Computed values

Cd2Zn2S2SeTe (Fmm2) | HSE06 hybrid DFT | photon energy at which the absorption coefficient reaches 10 μm⁻¹: 3.349 eV | reflectance at 589 nm: 21.01 % | real refractive index (589 nm): 2.683 | Im(ñ) at 589 nm: 0.147 | real refractive index (193 nm): 2.651 | Im(ñ) at 193 nm: 2.046